DFT results

Na2ZrGe2O7 [P-1], F substituting for O (site 4 of 7), 1 in 14 by r2SCAN+rVV10 (remark: doubtful: it includes the strain energy of another functional's geometry) → substitution energy 0.78 eV
T-yttrium niobate, substitutional Sb on the Y site (Sb_Y), 1 out of 8 by HSE06 (remark: doubtful: the cell's symmetry or starting geometry may have kept it from a lower structure) → substitution energy 7.95 eV
orthorhombic Sr-Au-Cu-Ga compound Sr2Au3CuGa4 [C222, orthorhombic], substitutional Hg on the Ga site (Hg_Ga) (site 1 of 3), 1 out of 12 by PET-OMat-S (machine-learned potential) → substitution energy 0.40 eV
Ti4InBiN2 [P-6m2], O substituting for N, 1 in 8 by SevenNet-0 (machine-learned potential) → substitution energy -0.66 eV